Computed values

1. LaMoO3 (Pnma), temperature: 300: Boltzmann equation in r²SCAN+U (remark: without scattering by spins) r2SCAN+U direction-averaged lattice thermal conductivity κ_L at 300 K 5.23 W m-1 K-1, κ_lat along the lowest-conductivity axis (T = 300 K, BTE, r²SCAN+U) 5.01 W m-1 K-1, r2SCAN+U Boltzmann-transport phonon thermal conductivity anisotropy factor (highest/lowest direction) at T = 300 K 1.08
2. ilmenite-type NiMnO3 (#148), temperature: 300: Boltzmann equation in r²SCAN+U (remark: without scattering by spins) r2SCAN+U direction-averaged lattice thermal conductivity κ_L at 300 K 25.09 W m-1 K-1, κ_lat along the lowest-conductivity axis (T = 300 K, BTE, r²SCAN+U) 23.18 W m-1 K-1, r2SCAN+U Boltzmann-transport phonon thermal conductivity anisotropy factor (highest/lowest direction) at T = 300 K 1.12
3. Mg3WO6 (#148), temperature: 300: Boltzmann equation in r²SCAN+U r2SCAN+U direction-averaged lattice thermal conductivity κ_L at 300 K 3.71 W m-1 K-1, κ_lat along the lowest-conductivity axis (T = 300 K, BTE, r²SCAN+U) 3.43 W m-1 K-1, r2SCAN+U Boltzmann-transport phonon thermal conductivity anisotropy factor (highest/lowest direction) at T = 300 K 1.12, average phonon linewidth-to-frequency ratio at 300 K from the Boltzmann transport equation with r2SCAN+U 3.73 %, relative contribution of phonon coherences to the lattice thermal conductivity at 300 K (BTE, r2SCAN+U) 21.36 %
4. LiNiNbO4 (#91), temperature: 300: Boltzmann equation in r²SCAN+U (remark: without scattering by spins) r2SCAN+U direction-averaged lattice thermal conductivity κ_L at 300 K 4.80 W m-1 K-1, κ_lat along the lowest-conductivity axis (T = 300 K, BTE, r²SCAN+U) 4.58 W m-1 K-1, r2SCAN+U Boltzmann-transport phonon thermal conductivity anisotropy factor (highest/lowest direction) at T = 300 K 1.12
5. YMoO3 (#62): Boltzmann equation in r²SCAN+U (remark: without scattering by spins) r2SCAN+U direction-averaged lattice thermal conductivity κ_L at 300 K 2.00 W m-1 K-1
6. MgZnNi3O8 (#160), temperature: 300: Boltzmann equation in r²SCAN+U r2SCAN+U direction-averaged lattice thermal conductivity κ_L at 300 K 18.21 W m-1 K-1, κ_lat along the lowest-conductivity axis (T = 300 K, BTE, r²SCAN+U) 16.66 W m-1 K-1, r2SCAN+U Boltzmann-transport phonon thermal conductivity anisotropy factor (highest/lowest direction) at T = 300 K 1.14, average phonon linewidth-to-frequency ratio at 300 K from the Boltzmann transport equation with r2SCAN+U 0.93 %, relative contribution of phonon coherences to the lattice thermal conductivity at 300 K (BTE, r2SCAN+U) 1.27 %
7. NiGeTeO6 (P312), temperature: 300: Boltzmann equation in r²SCAN+U (remark: without scattering by spins) r2SCAN+U direction-averaged lattice thermal conductivity κ_L at 300 K 14.4 W m-1 K-1, κ_lat along the lowest-conductivity axis (T = 300 K, BTE, r²SCAN+U) 10.82 W m-1 K-1, r2SCAN+U Boltzmann-transport phonon thermal conductivity anisotropy factor (highest/lowest direction) at T = 300 K 1.50
8. LiNiVO4 (#91), temperature: 300: Boltzmann equation in r²SCAN+U (remark: without scattering by spins) r2SCAN+U direction-averaged lattice thermal conductivity κ_L at 300 K 6.37 W m-1 K-1, κ_lat along the lowest-conductivity axis (T = 300 K, BTE, r²SCAN+U) 6.31 W m-1 K-1, r2SCAN+U Boltzmann-transport phonon thermal conductivity anisotropy factor (highest/lowest direction) at T = 300 K 1.03
9. NiAu2GeO4 (#13), temperature: 300: Boltzmann equation in r²SCAN+U (remark: without scattering by spins) r2SCAN+U direction-averaged lattice thermal conductivity κ_L at 300 K 15.19 W m-1 K-1, κ_lat along the lowest-conductivity axis (T = 300 K, BTE, r²SCAN+U) 11.84 W m-1 K-1, r2SCAN+U Boltzmann-transport phonon thermal conductivity anisotropy factor (highest/lowest direction) at T = 300 K 1.72
10. SnV6O12 (#2), temperature: 300: Boltzmann equation in r²SCAN+U (remark: without scattering by spins) r2SCAN+U direction-averaged lattice thermal conductivity κ_L at 300 K 4.70 W m-1 K-1, κ_lat along the lowest-conductivity axis (T = 300 K, BTE, r²SCAN+U) 4.05 W m-1 K-1, r2SCAN+U Boltzmann-transport phonon thermal conductivity anisotropy factor (highest/lowest direction) at T = 300 K 1.28
11. Rb2NaCuF6 (Fm-3m), temperature: 300: Boltzmann equation in r²SCAN+U (remark: without scattering by spins) r2SCAN+U direction-averaged lattice thermal conductivity κ_L at 300 K 2.59 W m-1 K-1, κ_lat along the lowest-conductivity axis (T = 300 K, BTE, r²SCAN+U) 2.59 W m-1 K-1, r2SCAN+U Boltzmann-transport phonon thermal conductivity anisotropy factor (highest/lowest direction) at T = 300 K 1.00
12. FeIrO4 (#13), temperature: 300: Boltzmann equation in r²SCAN+U (remark: without scattering by electrons or spins; metallic, and in good metals electrons carry most of the heat; the lattice part leaves out scattering by electrons, so may be too high) r2SCAN+U direction-averaged lattice thermal conductivity κ_L at 300 K 13.49 W m-1 K-1, κ_lat along the lowest-conductivity axis (T = 300 K, BTE, r²SCAN+U) 11.50 W m-1 K-1, r2SCAN+U Boltzmann-transport phonon thermal conductivity anisotropy factor (highest/lowest direction) at T = 300 K 1.49
13. Cu2NiTeO6 (#73), temperature: 300: Boltzmann equation in r²SCAN+U (remark: without scattering by spins) r2SCAN+U direction-averaged lattice thermal conductivity κ_L at 300 K 1.66 W m-1 K-1, κ_lat along the lowest-conductivity axis (T = 300 K, BTE, r²SCAN+U) 1.63 W m-1 K-1, r2SCAN+U Boltzmann-transport phonon thermal conductivity anisotropy factor (highest/lowest direction) at T = 300 K 1.04
14. hexagonal perovskite Ba3Fe2TeO9, temperature: 300: Boltzmann equation in r²SCAN+U (remark: without scattering by spins) r2SCAN+U direction-averaged lattice thermal conductivity κ_L at 300 K 3.50 W m-1 K-1, κ_lat along the lowest-conductivity axis (T = 300 K, BTE, r²SCAN+U) 3.46 W m-1 K-1, r2SCAN+U Boltzmann-transport phonon thermal conductivity anisotropy factor (highest/lowest direction) at T = 300 K 1.02
15. GeV3O9 (P4/ncc), temperature: 300: Boltzmann equation in r²SCAN+U (remark: without scattering by spins) r2SCAN+U direction-averaged lattice thermal conductivity κ_L at 300 K 1.60 W m-1 K-1, κ_lat along the lowest-conductivity axis (T = 300 K, BTE, r²SCAN+U) 1.36 W m-1 K-1, r2SCAN+U Boltzmann-transport phonon thermal conductivity anisotropy factor (highest/lowest direction) at T = 300 K 1.30
16. Ca2CoTaO6 (#14), temperature: 300: Boltzmann equation in r²SCAN+U r2SCAN+U direction-averaged lattice thermal conductivity κ_L at 300 K 7.56 W m-1 K-1, κ_lat along the lowest-conductivity axis (T = 300 K, BTE, r²SCAN+U) 7.33 W m-1 K-1, r2SCAN+U Boltzmann-transport phonon thermal conductivity anisotropy factor (highest/lowest direction) at T = 300 K 1.09, mean fractional phonon linewidth ⟨Γ/ω⟩ at T = 300 K from r²SCAN+U 1.6 %, relative contribution of phonon coherences to the lattice thermal conductivity at 300 K (BTE, r2SCAN+U) 6.50 %